Simulation summary

MgSiO3 glass, reaction Mg-O + H2 → Mg-H + H-O of one molecule with one Mg-O bond, at one 2.21 Å bond picked as typical, with the attacked Mg bonded to 5 O, and the leaving O to 2 Si and 1 Mg at angles of 90° and 120° to the bond, at the transition state
functional: r²SCAN+rVV10
remark: a learned potential made the glass; other bonds change too; the highest of 2 saddles
imaginary frequency (rest of the glass fixed): 362 cm^-1
d(Mg–O) between the attacked and leaving atoms: 3.16 angstrom
Mg(attacked)–H(attacking, from the molecule) distance: 1.69 angstrom
internuclear distance r between the attacking and transferred H atoms of the molecule: 2.19 angstrom
interatomic distance between the departing O and the migrating H: 1.00 angstrom

Al2SiO5 glass, reaction Al-O + HBr → Al-Br + H-O of one molecule with one Al-O bond, at one 1.92 Å bond picked for a low transition state and for a low product, with the attacked Al bonded to 5 O, and the leaving O to 3 Al at angles of 124° and 127° to the bond, at the transition state
functional: r²SCAN+rVV10
remark: a learned potential made the glass
imaginary frequency (rest of the glass fixed): 162 cm^-1
d(Al–O) between the attacked and leaving atoms: 2.12 angstrom
Al–Br distance (attacked atom to the molecule's Br): 2.97 angstrom
r(Br_mol···H_transferred): 1.51 angstrom
interatomic distance between the departing O and the migrating H: 1.54 angstrom

As2Se3 glass, reaction As-As + HCl → As-Cl + H-As of one molecule with one As-As bond, at one 2.48 Å bond picked as typical, with the attacked As bonded to 2 Se and 1 As, and the leaving As to 2 Se and 1 As at angles of 97° and 102° to the bond, at the transition state
functional: r²SCAN+rVV10
remark: a learned potential made the glass; the attacked bond doesn't fully break
imaginary frequency (rest of the glass fixed): 843 cm^-1
separation between the attacked As and the departing As: 2.98 angstrom
As–Cl distance (attacked atom to the molecule's Cl): 2.99 angstrom
r(Cl_mol···H_transferred): 1.88 angstrom
interatomic distance between the departing As and the migrating H: 1.87 angstrom

SiOₓ glass (x = 1.75, simulated as Si40O70), reaction Si-Si + NH3 → Si-NH2 + H-Si of one molecule with one Si-Si bond, at one 2.32 Å bond picked as typical, with the attacked Si bonded to 3 O and 1 Si, and the leaving Si to 2 O and 2 Si at angles of 106°, 106° and 117° to the bond, at the transition state
functional: r²SCAN+rVV10
remark: the glass is a bond-switching model; the search may have missed a lower form
imaginary frequency (rest of the glass fixed): 389 cm^-1
separation between the attacked Si and the departing Si: 3.42 angstrom
Si–N distance (attacked atom to the molecule's N): 1.77 angstrom
r(N_mol···H_transferred): 1.11 angstrom
interatomic distance between the departing Si and the migrating H: 1.85 angstrom

amorphous CaMgSi2O6, reaction Mg-O + NH3 → Mg-NH2 + H-O of one molecule with one Mg-O bond, at one 1.96 Å bond picked as typical, with the attacked Mg bonded to 4 O, and the leaving O to 1 Si, 1 Mg and 1 Ca at angles of 104° and 127° to the bond, at the transition state
functional: r²SCAN+rVV10
remark: a learned potential made the glass; other bonds change too; the attacked bond doesn't fully break
imaginary frequency (rest of the glass fixed): 400 cm^-1
d(Mg–O) between the attacked and leaving atoms: 2.26 angstrom
Mg–N distance (attacked atom to the molecule's N): 2.12 angstrom
r(N_mol···H_transferred): 1.84 angstrom
interatomic distance between the departing O and the migrating H: 0.99 angstrom

Zn2SiO4 glass, reaction Si-O + H2 → Si-H + H-O of one molecule with one Si-O bond, at one 1.6 Å bond picked as typical, with the attacked Si bonded to 4 O, and the leaving O to 1 Si and 2 Zn at angles of 96° and 149° to the bond, at the transition state
functional: r²SCAN+rVV10
remark: a learned potential made the glass; other bonds change too; reducing the cations instead may be far more favourable; the attacked bond doesn't fully break
imaginary frequency (rest of the glass fixed): 1181 cm^-1
d(Si–O) between the attacked and leaving atoms: 1.68 angstrom
Si(attacked)–H(attacking, from the molecule) distance: 1.83 angstrom
internuclear distance r between the attacking and transferred H atoms of the molecule: 1.08 angstrom
interatomic distance between the departing O and the migrating H: 1.17 angstrom